Relaxed structures from a DFT study of an O vacancy near the interface of GeO2 on Ge(110)

They can include metastable forms and reference structures, such as a clean host or a free molecule. Learned potentials proposed many of the starting structures, and made any amorphous part.

A periodic cell (Ge127H4O70, charge +2), relaxed in r2SCAN:
201
Lattice="11.3532 0 0 0 12.0419 0 -0.2367 0.3268 27.2834" pbc="T T T"
Ge 2.733 2.174 0.669
Ge 1.347 0.147 0.775
Ge 8.676 1.938 0.84
Ge 7.245 3.972 0.81
Ge 8.525 6.1 0.772
Ge 8.465 10.147 0.786
Ge 7.088 0.121 0.869
Ge 1.351 4.15 0.886
Ge 2.641 6.255 0.903
Ge 2.696 10.108 0.87
Ge 7.168 8.12 1.031
Ge 1.208 8.199 1.176
Ge 4.269 2.131 2.676
Ge 5.63 0.099 2.82
Ge 5.738 4.103 2.789
Ge 4.276 6.121 2.783
Ge 4.22 10.132 2.835
Ge 0.013 0.084 2.868
Ge 9.99 2.106 2.884
Ge -0.019 4.149 2.918
Ge 9.87 6.113 2.865
Ge 9.829 10.191 2.851
Ge 5.677 8.136 2.957
Ge 11.192 8.169 3.118
Ge 2.835 2.113 4.746
Ge 7.034 0.118 4.842
Ge 8.483 2.108 4.835
Ge 2.853 6.117 4.835
Ge 1.434 0.087 4.856
Ge 1.431 4.121 4.877
Ge 7.052 4.104 4.862
Ge 8.457 6.112 4.877
Ge 2.826 10.117 4.861
Ge 8.452 10.169 4.874
Ge 1.405 8.116 4.973
Ge 7.066 8.135 4.959
Ge -0.028 0.097 6.846
Ge 5.632 0.109 6.843
Ge 4.211 2.106 6.816
Ge 9.913 2.106 6.835
Ge -0.017 4.113 6.868
Ge 5.638 4.104 6.865
Ge 4.24 6.121 6.88
Ge 9.901 6.105 6.877
Ge -0.037 8.112 6.944
Ge 4.237 10.125 6.862
Ge 9.906 10.129 6.859
Ge 5.653 8.124 6.952
Ge 2.778 2.092 8.835
Ge 8.496 2.106 8.84
Ge 2.783 10.118 8.839
Ge 7.082 12.137 8.816
Ge 1.392 4.12 8.88
Ge 7.064 4.099 8.866
Ge 2.814 6.117 8.896
Ge 8.494 6.101 8.901
Ge 1.377 8.1 8.937
Ge 7.078 8.103 8.95
Ge 8.49 10.119 8.875
Ge 1.368 12.127 8.863
Ge 4.201 2.07 10.844
Ge 9.927 2.14 10.835
Ge 5.599 4.077 10.838
Ge 4.243 10.103 10.794
Ge 5.643 12.119 10.787
Ge -0.014 4.134 10.889
Ge 4.214 6.095 10.937
Ge 9.914 10.097 10.878
Ge -0.058 12.131 10.873
Ge 9.866 6.102 10.952
Ge -0.024 8.102 10.956
Ge 5.641 8.101 10.958
Ge 7.205 12.124 12.662
Ge 8.483 2.138 12.8
Ge 2.873 10.138 12.795
Ge 1.398 12.085 12.847
Ge 2.785 2.061 12.875
Ge 1.377 4.081 12.916
Ge 6.896 4.058 12.89
Ge 8.324 6.048 12.912
Ge 1.446 8.12 12.948
Ge 8.533 10.064 12.894
Ge 2.813 6.099 12.996
Ge 7.022 8.125 13.014
Ge 5.886 0.269 14.636
Ge 4.429 10.347 14.676
Ge 9.899 1.962 14.793
Ge 9.802 6.026 14.839
Ge -0.105 7.96 14.845
Ge -0.053 11.987 14.816
Ge 4.203 2.019 14.894
Ge 11.217 4.032 14.858
Ge 5.438 4.152 14.943
Ge 9.91 10.005 14.928
Ge 4.14 6.264 15.122
Ge 5.594 8.259 15.078
O 7.051 0.305 16.039
O 6.81 4.015 16.082
H 8.989 10.025 16.146
O 3.307 10.594 16.053
O 0.951 4.085 16.289
O 3.252 1.518 16.372
O 8.962 6.273 16.41
O 0.494 7.331 16.433
O 0.85 11.91 16.382
Ge 8.444 1.258 16.606
O 3.228 6.371 16.677
O 6.402 8.418 16.686
Ge 2.547 12.005 16.696
H 6.28 11.632 17.23
Ge 1.91 7.25 17.413
O 9.298 12.137 17.664
O -0.022 1.982 17.838
Ge 6.948 3.738 17.794
O 2.181 8.937 17.775
O 5.652 11.108 17.783
O 7.931 2.318 17.917
Ge 0.4 3.667 17.892
Ge 9.201 5.85 18.081
Ge 6.141 9.47 18.065
O 10.463 4.702 18.424
O 5.393 3.39 18.52
O 2.749 11.556 18.474
O 7.698 5.088 18.59
Ge 10.39 0.852 18.789
Ge 3.191 9.737 18.905
O 1.746 3.767 18.99
O 1.504 6.593 18.994
O 4.731 8.997 19.05
O 7.601 9.408 19.004
O 9.447 7.222 19.151
O 0.009 11.574 19.444
Ge 2.187 5.228 19.826
O 3.92 5.449 19.832
Ge 8.205 8.113 19.998
Ge 1.629 11.616 20.003
O 9.768 1.808 20.087
Ge 4.873 4 20.062
O 6.843 7.076 20.337
O 2.352 10.072 20.43
O 3.761 2.989 20.916
O 1.925 0.913 21.024
O 6.246 4.316 21.082
O 7.48 0.788 21.337
O 1.627 4.945 21.473
O 8.726 8.811 21.522
O 4.631 0.36 21.594
Ge 9.031 1.532 21.627
Ge 6.651 5.924 21.61
Ge 3.383 1.546 21.767
O 6.293 10.366 22.125
O 8.898 3.132 22.248
Ge 6.215 12.109 22.295
O 5.287 6.572 22.51
O 10.204 0.663 22.579
O 8.06 5.755 22.641
O 0.412 7.126 22.597
Ge 7.675 9.49 22.765
O -0.098 10.124 22.752
Ge 1.5 5.796 22.952
O 2.853 1.869 23.401
Ge 8.552 4.291 23.463
Ge 0.212 8.61 23.558
O 8.538 10.712 23.642
Ge 10.18 11.276 23.56
O 2.882 6.422 23.786
O 6.275 0.785 23.889
O 7.095 8.304 23.888
Ge 5.644 7.353 24.017
O 4.481 3.972 24.229
O 1.464 4.262 24.169
O 10.088 4.685 24.242
Ge 2.972 3.166 24.547
O 1.658 8.899 24.542
O 7.342 3.727 24.588
O 10.15 8.326 24.563
O 4.322 8.37 24.659
H 3.883 0.311 25.033
O 0.153 2.134 25.004
Ge -0.061 3.848 25.169
Ge 5.864 4.448 25.21
O 6.048 6.173 25.218
Ge 2.361 7.408 25.16
O 10.665 11.571 25.205
Ge 5.363 12.22 25.279
O 5.924 10.554 25.447
O 0.732 6.566 25.519
Ge 10.596 7.428 26.006
Ge 4.806 9.375 26.066
Ge 10.891 0.963 26.212
O 2.947 2.606 26.172
O 9.27 6.446 26.541
O 3.222 7.021 26.619
O 3.399 10.223 26.63
O 9.387 1.806 26.65
O 5.84 0.973 26.753
O -0.108 4.293 26.839
H 9.122 10.45 26.833
O 5.686 4.04 26.883
O 5.623 8.286 27.106
O 11.019 8.603 27.222

A periodic cell (Ge127H4O70, charge +2), relaxed in HSE06:
201
Lattice="11.3532 0 0 0 12.0419 0 -0.2367 0.3268 27.2834" pbc="T T T"
Ge 2.725 2.176 0.678
Ge 1.343 0.148 0.775
Ge 7.253 3.973 0.818
Ge 8.527 6.103 0.796
Ge 8.463 10.142 0.805
Ge 7.091 0.117 0.887
Ge 8.679 1.934 0.858
Ge 1.347 4.156 0.894
Ge 2.64 6.261 0.916
Ge 2.699 10.112 0.88
Ge 7.159 8.117 1.044
Ge 1.208 8.207 1.193
Ge 4.267 2.132 2.679
Ge 5.629 0.102 2.832
Ge 5.736 4.104 2.789
Ge 4.274 6.121 2.793
Ge 4.218 10.136 2.845
Ge 0.014 0.083 2.872
Ge 9.991 2.105 2.898
Ge -0.023 4.151 2.926
Ge 9.868 6.116 2.884
Ge 9.827 10.193 2.864
Ge 5.671 8.138 2.968
Ge 11.187 8.172 3.131
Ge 2.835 2.115 4.746
Ge 8.482 2.11 4.842
Ge 2.85 6.117 4.84
Ge 1.434 0.089 4.857
Ge 7.032 0.121 4.851
Ge 1.43 4.121 4.882
Ge 7.048 4.104 4.864
Ge 8.451 6.113 4.888
Ge 2.824 10.119 4.866
Ge 8.449 10.171 4.883
Ge 1.406 8.116 4.98
Ge 7.064 8.138 4.966
Ge -0.029 0.099 6.845
Ge 5.628 0.111 6.847
Ge 4.208 2.107 6.816
Ge 9.913 2.107 6.838
Ge -0.018 4.114 6.871
Ge 5.635 4.105 6.865
Ge 4.239 6.122 6.88
Ge 9.9 6.106 6.881
Ge -0.039 8.113 6.945
Ge 4.236 10.126 6.865
Ge 9.906 10.131 6.862
Ge 5.651 8.125 6.956
Ge 2.776 2.094 8.833
Ge 8.494 2.108 8.838
Ge 2.78 10.118 8.838
Ge 7.081 12.139 8.815
Ge 1.392 4.122 8.88
Ge 7.063 4.101 8.862
Ge 2.814 6.118 8.894
Ge 8.492 6.102 8.902
Ge 1.376 8.1 8.934
Ge 7.077 8.104 8.95
Ge 8.487 10.12 8.874
Ge 1.368 12.129 8.859
Ge 4.202 2.072 10.839
Ge 9.926 2.143 10.827
Ge 5.601 4.078 10.834
Ge 4.244 10.102 10.789
Ge 5.64 12.12 10.781
Ge -0.014 4.137 10.887
Ge 4.215 6.096 10.931
Ge -0.027 8.102 10.948
Ge 9.913 10.098 10.872
Ge -0.062 12.134 10.861
Ge 9.864 6.102 10.951
Ge 5.643 8.102 10.956
Ge 7.208 12.123 12.648
Ge 8.482 2.139 12.789
Ge 2.865 10.139 12.784
Ge 1.398 12.089 12.828
Ge 2.785 2.063 12.865
Ge 1.377 4.081 12.913
Ge 6.897 4.058 12.887
Ge 8.326 6.048 12.912
Ge 1.441 8.121 12.935
Ge 8.536 10.066 12.887
Ge 2.809 6.101 12.98
Ge 7.026 8.127 13.009
Ge 5.887 0.27 14.619
Ge 4.422 10.35 14.66
Ge 9.899 1.953 14.777
Ge 9.806 6.024 14.841
Ge -0.104 7.961 14.834
Ge -0.04 11.989 14.8
Ge 4.205 2.019 14.881
Ge 11.214 4.025 14.852
Ge 5.432 4.155 14.93
Ge 9.919 10.009 14.917
Ge 4.139 6.267 15.096
Ge 5.591 8.264 15.063
O 7.043 0.315 16.021
O 6.774 4.039 16.091
H 9.007 10.031 16.142
O 3.33 10.607 16.052
O 0.922 4.075 16.295
O 3.276 1.511 16.362
O 8.983 6.254 16.415
O 0.511 7.37 16.419
O 0.877 11.936 16.351
Ge 8.444 1.244 16.587
O 3.216 6.371 16.636
O 6.374 8.439 16.673
Ge 2.563 12.009 16.692
H 6.289 11.638 17.214
Ge 1.92 7.25 17.395
O 9.293 12.133 17.651
O -0.047 1.982 17.846
Ge 6.944 3.731 17.788
O 2.228 8.921 17.768
O 5.681 11.12 17.787
O 7.942 2.326 17.873
Ge 0.384 3.659 17.896
Ge 9.2 5.839 18.085
Ge 6.148 9.482 18.058
O 10.464 4.703 18.431
O 5.412 3.359 18.538
O 2.745 11.548 18.468
O 7.703 5.072 18.58
Ge 10.376 0.841 18.782
Ge 3.201 9.739 18.907
O 1.725 3.765 18.991
O 1.522 6.582 18.966
O 7.612 9.388 18.977
O 9.441 7.212 19.147
O 4.748 9.032 19.058
O 0.015 11.583 19.432
Ge 2.188 5.222 19.81
O 3.918 5.417 19.806
Ge 8.209 8.11 19.987
Ge 1.63 11.613 19.991
O 9.736 1.775 20.077
Ge 4.872 3.98 20.061
O 6.858 7.068 20.331
O 2.345 10.071 20.415
O 3.767 2.969 20.916
O 1.934 0.894 21.022
O 6.231 4.323 21.082
O 7.463 0.826 21.377
O 1.643 4.97 21.461
O 8.714 8.82 21.504
O 4.626 0.365 21.625
Ge 9.032 1.53 21.63
Ge 6.647 5.925 21.601
Ge 3.374 1.541 21.776
O 6.309 10.383 22.121
O 8.955 3.126 22.261
Ge 6.21 12.116 22.312
O 5.296 6.583 22.502
O 10.195 0.637 22.561
O 8.058 5.74 22.619
O 0.413 7.113 22.626
Ge 7.678 9.494 22.753
O -0.094 10.113 22.776
Ge 1.51 5.793 22.949
O 2.85 1.881 23.403
Ge 8.556 4.29 23.449
Ge 0.217 8.6 23.572
O 8.55 10.695 23.638
Ge 10.182 11.271 23.562
O 2.874 6.413 23.804
O 6.265 0.762 23.912
O 7.09 8.304 23.859
Ge 5.647 7.356 24.01
O 1.456 4.263 24.16
O 4.466 3.974 24.257
O 10.066 4.681 24.266
O 7.323 3.724 24.54
O 1.664 8.878 24.545
Ge 2.961 3.167 24.554
O 10.165 8.32 24.581
O 4.334 8.36 24.668
O 0.137 2.144 25.01
H 3.881 0.309 25.063
Ge -0.065 3.854 25.167
Ge 5.871 4.447 25.199
O 6.056 6.166 25.192
Ge 2.345 7.391 25.174
O 10.649 11.588 25.203
Ge 5.363 12.207 25.303
O 0.728 6.571 25.542
O 5.909 10.544 25.469
Ge 10.601 7.438 26.028
Ge 4.799 9.358 26.075
Ge 10.888 0.97 26.211
O 2.914 2.629 26.18
O 9.287 6.464 26.584
O 3.208 7.031 26.632
O 9.399 1.804 26.683
O 3.402 10.207 26.651
O 5.844 0.95 26.775
O -0.083 4.293 26.832
O 5.725 4.045 26.87
H 9.123 10.447 26.853
O 5.625 8.286 27.118
O 11.041 8.615 27.227

A periodic cell (Ge127H4O70, charge +1, net moment 1 μB), relaxed in HSE06:
201
Lattice="11.3532 0 0 0 12.0419 0 -0.2367 0.3268 27.2834" pbc="T T T"
Ge 2.755 2.105 0.699
Ge 8.461 6.133 0.767
Ge 2.598 6.176 0.816
Ge 2.643 10.084 0.818
Ge 8.39 10.125 0.811
Ge 1.313 0.136 0.851
Ge 7.071 0.127 0.927
Ge 7.234 3.995 0.876
Ge 1.311 4.076 0.898
Ge 8.63 1.963 0.968
Ge 7.049 8.115 1.046
Ge 1.173 8.149 1.071
Ge 4.235 2.118 2.715
Ge 4.223 6.103 2.74
Ge 5.571 0.071 2.837
Ge 5.697 4.098 2.816
Ge 9.869 6.103 2.835
Ge 4.151 10.106 2.816
Ge 9.804 10.147 2.846
Ge -0.022 0.048 2.916
Ge -0.022 4.122 2.947
Ge 9.984 2.088 2.962
Ge 5.611 8.119 2.99
Ge 11.206 8.146 3.066
Ge 7.008 0.089 4.838
Ge 2.811 2.097 4.769
Ge 2.831 6.1 4.807
Ge 1.411 0.067 4.887
Ge 8.451 2.087 4.868
Ge 1.412 4.109 4.904
Ge 7.033 4.095 4.872
Ge 8.45 6.096 4.856
Ge 1.387 8.095 4.946
Ge 2.8 10.099 4.859
Ge 8.433 10.14 4.869
Ge 7.044 8.111 4.963
Ge 5.618 0.09 6.841
Ge 4.199 2.09 6.823
Ge 4.229 6.105 6.843
Ge 4.229 10.104 6.847
Ge 9.891 10.114 6.849
Ge -0.042 0.082 6.868
Ge 9.895 2.088 6.853
Ge -0.038 4.097 6.881
Ge 5.628 4.09 6.872
Ge 9.885 6.091 6.866
Ge -0.054 8.097 6.913
Ge 5.645 8.103 6.961
Ge 2.774 2.085 8.844
Ge 2.805 6.102 8.847
Ge 2.779 10.1 8.82
Ge 7.075 12.125 8.807
Ge 8.492 2.089 8.853
Ge 1.38 4.107 8.881
Ge 7.063 4.083 8.866
Ge 8.49 6.087 8.9
Ge 1.369 8.086 8.896
Ge 8.48 10.107 8.861
Ge 1.368 12.113 8.874
Ge 7.077 8.088 8.955
Ge 4.206 2.072 10.848
Ge 9.931 2.118 10.839
Ge 5.621 4.073 10.845
Ge 4.255 10.084 10.762
Ge 5.63 12.114 10.767
Ge -0.019 4.119 10.894
Ge 4.221 6.082 10.862
Ge -0.027 8.093 10.91
Ge 9.907 10.086 10.854
Ge -0.05 12.111 10.884
Ge 9.867 6.094 10.953
Ge 5.651 8.084 10.966
Ge 7.183 12.124 12.639
Ge 8.487 2.12 12.797
Ge 2.918 10.115 12.771
Ge 1.424 12.055 12.849
Ge 2.785 2.047 12.873
Ge 1.379 4.068 12.912
Ge 6.938 4.061 12.899
Ge 2.812 6.087 12.875
Ge 1.461 8.122 12.871
Ge 8.502 10.07 12.851
Ge 8.376 6.067 12.959
Ge 7.016 8.116 13.049
Ge 5.889 0.256 14.632
Ge 4.443 10.315 14.695
Ge 9.902 1.944 14.787
Ge -0.06 8.054 14.783
Ge -0.029 11.989 14.817
Ge 4.2 1.991 14.892
Ge 11.216 4.015 14.86
Ge 5.45 4.117 14.913
Ge 9.888 6.065 14.895
Ge 4.148 6.215 14.946
Ge 9.891 10.033 14.851
Ge 5.577 8.211 15.138
O 3.152 10.599 15.891
O 7.068 0.358 16.016
O 6.75 4.049 16.121
H 9.012 10.005 16.102
O 0.885 4.04 16.323
O 2.993 6.201 16.307
O 3.288 1.476 16.384
O 0.707 8.051 16.394
O 0.84 11.955 16.398
O 9.097 6.335 16.477
Ge 8.472 1.257 16.629
Ge 2.54 11.983 16.691
O 6.252 8.204 16.807
H 6.35 11.505 17.055
Ge 2.024 7.312 17.214
O 5.684 10.932 17.503
O 9.258 12.119 17.716
Ge 6.93 3.736 17.82
O 3.009 8.642 17.75
O -0.091 1.939 17.855
O 7.986 2.369 17.895
Ge 0.33 3.613 17.915
Ge 9.197 5.834 18.138
Ge 6.221 9.397 18.096
O 10.368 4.599 18.447
O 2.793 11.473 18.454
O 5.433 3.291 18.594
O 7.649 5.129 18.563
O 1.425 6.512 18.628
Ge 10.384 0.794 18.832
O 7.764 9.342 18.876
O 1.659 3.724 19.018
Ge 3.391 9.724 19.004
O 9.51 7.161 19.233
O 5.005 9.299 19.392
O 0.076 11.546 19.423
Ge 2.149 5.273 19.622
O 3.893 5.412 19.581
Ge 8.301 8.138 20.021
Ge 1.688 11.591 19.994
Ge 4.827 4.013 20.057
O 9.832 1.705 20.177
O 6.931 7.135 20.397
O 2.353 10.009 20.394
O 2.003 0.867 21.026
O 3.713 3.051 20.966
O 6.186 4.403 21.054
O 1.586 5.49 21.241
O 7.491 0.785 21.354
O 8.788 8.953 21.484
Ge 6.68 5.958 21.639
O 4.661 0.455 21.655
Ge 8.987 1.612 21.679
Ge 3.381 1.606 21.85
Ge 2.093 6.982 22.046
O 8.728 3.246 22.126
O 6.315 10.393 22.16
O 0.566 7.851 22.262
Ge 6.233 12.131 22.332
O 5.316 6.619 22.52
O 8.066 5.772 22.685
Ge 7.723 9.535 22.762
O 10.062 0.93 22.855
O 0.026 10.513 23.03
O 2.844 1.901 23.472
Ge 8.615 4.307 23.483
O 2.674 6.426 23.618
Ge 0.246 8.893 23.609
O 8.549 10.768 23.639
Ge 10.115 11.493 23.741
O 7.194 8.286 23.825
O 6.352 0.747 23.938
Ge 5.707 7.397 24.024
O 10.169 4.561 24.224
O 4.544 3.86 24.356
O 10.143 8.391 24.464
O 7.412 3.771 24.628
O 4.429 8.452 24.581
Ge 3.033 3.08 24.767
O 1.724 4.236 24.826
O 1.569 8.742 24.764
H 3.969 12.287 25.02
Ge 2.028 7.06 25.09
O 0.133 2.148 25.155
Ge 5.92 4.459 25.236
O 6.062 6.189 25.207
Ge 0.045 3.899 25.273
Ge 5.44 12.199 25.329
O 10.459 11.654 25.426
O 0.435 6.397 25.543
O 5.972 10.541 25.607
Ge 10.432 7.467 25.925
Ge 4.755 9.37 26.043
O 3.196 2.289 26.319
Ge 10.831 1.052 26.363
O 9.059 6.564 26.462
O 3.069 6.774 26.452
O 3.384 10.277 26.61
O 5.927 0.997 26.767
O 9.316 1.835 26.796
O 5.737 4.088 26.916
H 9.038 10.417 26.856
O 11.109 4.224 26.974
O 5.431 8.291 27.203
O 10.922 8.553 27.195

A periodic cell (Ge127H4O70), relaxed in HSE06:
201
Lattice="11.3532 0 0 0 12.0419 0 -0.2367 0.3268 27.2834" pbc="T T T"
Ge 2.78 2.147 0.678
Ge 2.648 6.208 0.69
Ge 8.513 6.171 0.698
Ge 1.345 0.169 0.842
Ge 2.672 10.113 0.798
Ge 8.408 10.149 0.794
Ge 7.103 0.161 0.907
Ge 7.27 4.038 0.857
Ge 1.342 4.125 0.857
Ge 8.658 2.005 0.964
Ge 7.074 8.134 1.024
Ge 1.211 8.166 0.997
Ge 4.259 2.148 2.692
Ge 4.236 6.129 2.683
Ge 5.597 0.098 2.822
Ge 5.723 4.133 2.795
Ge 9.887 6.13 2.799
Ge 4.177 10.127 2.806
Ge 9.828 10.161 2.826
Ge 0 0.069 2.904
Ge 0.002 4.153 2.915
Ge 10.007 2.114 2.96
Ge 5.636 8.133 2.975
Ge 11.245 8.16 3.009
Ge 2.826 2.115 4.747
Ge 7.025 0.102 4.835
Ge 2.846 6.117 4.773
Ge 8.469 6.115 4.834
Ge 1.425 0.081 4.88
Ge 8.468 2.105 4.869
Ge 1.422 4.127 4.888
Ge 7.047 4.116 4.861
Ge 1.4 8.111 4.917
Ge 2.82 10.114 4.856
Ge 8.452 10.149 4.854
Ge 7.052 8.123 4.962
Ge 5.629 0.096 6.848
Ge 4.205 2.098 6.803
Ge 4.227 6.111 6.832
Ge 9.893 10.119 6.846
Ge -0.035 0.088 6.864
Ge 9.898 2.095 6.866
Ge -0.031 4.106 6.876
Ge 5.636 4.1 6.863
Ge 9.891 6.103 6.858
Ge -0.041 8.106 6.894
Ge 4.231 10.112 6.864
Ge 5.648 8.108 6.966
Ge 2.775 2.085 8.819
Ge 2.801 6.1 8.85
Ge 7.069 12.12 8.835
Ge 8.486 2.088 8.871
Ge 1.369 4.104 8.893
Ge 7.062 4.088 8.865
Ge 8.489 6.092 8.897
Ge 1.368 8.089 8.892
Ge 2.784 10.102 8.852
Ge 8.475 10.101 8.861
Ge 1.363 12.113 8.88
Ge 7.061 8.087 8.978
Ge 4.207 2.067 10.813
Ge 5.62 4.074 10.847
Ge 4.237 10.081 10.826
Ge 5.627 12.102 10.81
Ge 9.899 2.101 10.88
Ge -0.042 4.102 10.914
Ge 4.203 6.071 10.883
Ge -0.033 8.086 10.907
Ge 9.891 10.075 10.86
Ge -0.066 12.102 10.886
Ge 9.855 6.092 10.957
Ge 5.636 8.075 11.009
Ge 7.142 12.092 12.726
Ge 2.783 2.026 12.814
Ge 2.889 10.114 12.845
Ge 8.448 2.095 12.851
Ge 1.351 4.028 12.938
Ge 6.93 4.063 12.91
Ge 2.781 6.057 12.901
Ge 1.444 8.104 12.876
Ge 8.484 10.046 12.86
Ge 1.392 12.054 12.855
Ge 8.373 6.071 12.975
Ge 6.985 8.111 13.116
Ge 4.188 1.952 14.819
Ge -0.045 8.034 14.81
Ge 9.882 9.999 14.848
Ge -0.073 11.975 14.821
Ge 5.861 12.215 14.756
Ge 9.808 1.89 14.88
Ge 11.181 3.943 14.907
Ge 5.418 4.08 14.902
Ge 9.903 6.034 14.908
Ge 4.33 10.304 14.854
Ge 4.125 6.191 14.975
Ge 5.495 8.198 15.222
O 6.715 3.898 16.108
H 8.987 9.976 16.089
O 3.105 10.594 16.093
O 6.982 0.21 16.175
O 3.099 1.52 16.161
O 0.847 3.982 16.37
O 3.036 6.239 16.378
O 9.041 6.314 16.448
O 0.827 8.124 16.357
O 0.77 11.893 16.38
Ge 8.394 1.134 16.753
Ge 2.458 12.055 16.781
O 5.979 8.087 16.941
Ge 1.982 7.266 17.306
H 6.182 11.294 17.41
O 11.14 1.867 17.786
Ge 6.861 3.661 17.825
O 5.452 10.783 17.803
O 9.218 12.018 17.822
Ge 0.223 3.53 17.935
O 7.872 2.27 17.987
Ge 9.115 5.787 18.106
O 2.737 8.473 18.293
Ge 5.922 9.198 18.323
O 10.191 4.464 18.385
O 1.2 6.195 18.436
O 7.552 5.099 18.504
O 2.715 12.158 18.487
O 5.339 3.287 18.59
Ge 10.447 0.666 18.857
O 7.582 9.246 18.881
O 1.448 3.582 19.169
O 9.483 7.133 19.166
O 0.158 11.464 19.449
O 3.741 5.361 19.542
Ge 1.995 5.164 19.604
O 4.949 8.768 19.72
Ge 1.847 11.618 19.894
Ge 8.271 8.098 19.981
Ge 3.223 8.645 19.976
Ge 4.725 3.998 20.052
O 9.933 1.633 20.199
O 6.998 6.988 20.363
O 2.496 10.144 20.538
O 3.604 3.072 20.985
O 1.968 0.783 21.143
O 6.076 4.38 21.071
O 1.502 5.663 21.179
O 7.538 0.765 21.322
O 8.775 8.93 21.434
O 4.712 0.544 21.632
Ge 9.012 1.626 21.649
Ge 6.667 5.902 21.642
Ge 3.337 1.583 21.841
Ge 2.117 7.19 21.791
O 8.688 3.271 22.051
O 0.644 8.098 22.107
O 6.323 10.415 22.153
Ge 6.256 12.159 22.3
O 5.347 6.671 22.504
O 8.028 5.742 22.724
Ge 7.748 9.558 22.716
O 9.988 1.064 22.972
O 0.056 10.659 23.05
O 2.728 6.659 23.369
O 2.91 1.894 23.503
Ge 8.628 4.269 23.46
Ge 0.292 9.016 23.53
O 8.58 10.788 23.59
O 7.244 8.327 23.82
Ge 10.107 11.577 23.755
O 6.406 0.754 23.92
Ge 5.768 7.428 24.008
O 10.201 4.523 24.158
O 4.58 3.925 24.338
O 10.193 8.447 24.364
O 7.451 3.754 24.646
O 4.486 8.486 24.564
Ge 3.078 3.117 24.736
O 1.779 4.296 24.728
O 1.597 8.814 24.698
Ge 2.068 7.117 24.91
H 4.015 12.304 25.007
O 0.237 2.193 25.186
Ge 0.109 3.949 25.216
Ge 5.965 4.485 25.223
O 6.122 6.216 25.191
Ge 5.489 12.223 25.307
O 0.472 6.436 25.356
O 10.417 11.72 25.452
O 6.018 10.569 25.63
Ge 10.485 7.504 25.812
Ge 4.788 9.4 26.029
O 3.241 2.367 26.31
O 3.075 6.772 26.296
Ge 10.867 1.109 26.364
O 9.116 6.611 26.392
O 3.413 10.307 26.59
O 5.972 1.035 26.744
O 9.382 1.943 26.801
H 9.062 10.433 26.844
O 5.767 4.128 26.905
O -0.189 4.331 26.906
O 10.983 8.57 27.1
O 5.43 8.315 27.207
